Simulation summary

| Crystal | Symmetry | System | Functional | Remark | Bulk modulus [GPa] | observed |
|---|---|---|---|---|---|---|
| rock-salt AlAs | Fm-3m | - | DFT (PBEsol) | - | 90 | AlAs (zincblende, F-43m): bulk modulus 77 GPa |
| barium ferroniobate | Amm2, no. 38 | - | CHGNet 0.3.0 (machine-learned potential) | - | 118 | - |
| TaC | P-6m2 | on the lattice of TaN | DFT (PBEsol) | - | 393 | unstrained TaC (Fm-3m): bulk modulus 330 GPa (298 K, isothermal) |
| intermetallic Cu$_{2}$NiSn | Amm2, no. 38 | - | SevenNet-0 (machine-learned potential) | - | 138 | - |
| nickel titanium lead oxide (Ni$_{4}$TiPbO$_{8}$) | F-43m, no. 216 | - | MACE-MPA-0 (machine-learned potential) | not the ground state | 135 | - |
| BaSrTa2O6 | Fm-3m | - | DFT (PBEsol) | - | 200 | - |
| fcc copper | - | - | DFT (PBE) | - | 139 | bulk modulus 131 GPa |
| elemental selenium | Pm-3m, no. 221 | - | DFT (PBEsol) | - | 82 | Se (phase not stated): bulk modulus 9.1 GPa (measurement temperature between 1 and 300 K) |
| Pd3Cu3Sb2 | Pmm2 | - | PET-OMat-S (machine-learned potential) | - | 126 | - |
| intermetallic NbWAl$_{6}$ | P4/mmm, no. 123 | - | PET-MAD-S 1.6 (machine-learned potential) | - | 135 | - |
| CNNbTa | C2, no. 5 | - | SevenNet-l3i5 (machine-learned potential) | - | 321 | - |
| CuPt-ordered Ga2PAs | R3m | - | GFN1-xTB (tight binding) | - | 63 | - |
| C$_{2}$SiTi | P6$_{3}$mc, no. 186 | - | MACE-MPA-0 (machine-learned potential) | - | 167 | - |
| titanium vanadium oxide (TiVO$_{4}$) | P-42$_{1}$m, no. 113 | - | MACE-MPA-0 (machine-learned potential) | - | 193 | - |
| Ca3VO4 | Pm-3m | - | r2SCAN meta-GGA | - | 130 | - |
| strontium aluminum niobate | P4/mmm, no. 123 | - | DFT (PBEsol) | - | 177 | - |